Computed values

r²SCANh predicts that Pb3Mg3(TeO6)(PO4)2 in No. 150 has an optical permittivity ε_opt of 3.31, a lowest optical phonon frequency ω_opt(Γ) of 31 cm^-1 and a highest phonon frequency at Γ with the non-analytical term correction of 1123 cm^-1.
r²SCAN0 gives Tl3F5 in Pnma an optical permittivity ε_opt of 2.97, a lowest optical phonon frequency ω_opt(Γ) of -22 cm^-1 and a highest phonon frequency at Γ with the non-analytical term correction of 519 cm^-1.
HSEsol gives Ga2GeSe in No. 122 an optical permittivity ε_opt of 11.44, a lowest optical phonon frequency ω_opt(Γ) of 69 cm^-1 and a highest phonon frequency at Γ with the non-analytical term correction of 310 cm^-1.
HSE06 hybrid DFT gives calcium orthostannate in No. 64 an optical permittivity ε_opt of 3.44, a lowest optical phonon frequency ω_opt(Γ) of -133 cm^-1 and a highest phonon frequency at Γ with the non-analytical term correction of 759 cm^-1.
r²SCANh predicts that Cu2ZnSiTeSe3 in Cm has an optical permittivity ε_opt of 7.96, a lowest optical phonon frequency ω_opt(Γ) of 63 cm^-1 and a highest phonon frequency at Γ with the non-analytical term correction of 416 cm^-1.
r²SCANh gives CuZn3InS5 in P1 an optical permittivity ε_opt of 5.75, a lowest optical phonon frequency ω_opt(Γ) of 63 cm^-1 and a highest phonon frequency at Γ with the non-analytical term correction of 357 cm^-1.
r2SCAN meta-GGA predicts that tetragonal lanthanum vanadate in No. 141 has an optical permittivity ε_opt of 3.91, a minimum optical vibrational frequency of 84 cm^-1, a highest phonon frequency at Γ with the non-analytical term correction of 942 cm^-1, a maximum refractive index n over all polarization directions of 2.11 and a largest principal component of the Born dynamical charge on vanadium of 4.84 e.
r²SCANh gives Ba2LuBiO6 in No. 148 an optical permittivity ε_opt of 4.26, a lowest optical phonon frequency ω_opt(Γ) of 24 cm^-1 and a highest phonon frequency at Γ with the non-analytical term correction of 713 cm^-1.
HSE06, on the structure from r²SCAN+U predicts that post-perovskite ferric oxide has an optical permittivity ε_opt of 7.10. In experiments on Fe2O3 (α, R-3c), the electronic permittivity is 6.7 (along c, 298 K, infrared-active phonon modes).
r²SCANh predicts that ZrSi2O6 in No. 15 has an optical permittivity ε_opt of 2.90, a lowest optical phonon frequency ω_opt(Γ) of 98 cm^-1 and a highest phonon frequency at Γ with the non-analytical term correction of 1201 cm^-1.
HSE06, on the structure from r²SCAN+U gives MnNbCl6 in No. 148 an optical permittivity ε_opt of 4.00.
HSE06, on the structure from r²SCAN+U predicts that α-copper(II) orthovanadate has an optical permittivity ε_opt of 4.37.
HSEsol gives MgGa2SnAs4 in No. 121 an optical permittivity ε_opt of 10.45, a lowest optical phonon frequency ω_opt(Γ) of 71 cm^-1 and a highest phonon frequency at Γ with the non-analytical term correction of 338 cm^-1.
r2SCAN meta-GGA predicts that SrHfTeO6 in No. 149 has an optical permittivity ε_opt of 3.34, a lowest optical phonon frequency ω_opt(Γ) of 92 cm^-1, a highest phonon frequency at Γ with the non-analytical term correction of 713 cm^-1, an average frequency of the IR-active modes of 176 cm^-1 and a lowest principal value of static εr of 8.35.
r2SCAN meta-GGA predicts that SrZnO2 in Pnma has an optical permittivity ε_opt of 3.88, a lowest optical phonon frequency ω_opt(Γ) of 42 cm^-1 and a highest phonon frequency at Γ with the non-analytical term correction of 655 cm^-1.
HSEsol predicts that GdFeO3-type YVO3 has an optical permittivity ε_opt of 4.80, a lowest optical phonon frequency ω_opt(Γ) of 121 cm^-1, a highest phonon frequency at Γ with the non-analytical term correction of 733 cm^-1, a largest principal component of the Born dynamical charge on vanadium of 4.02 e and a maximum refractive index n over all polarization directions of 2.22.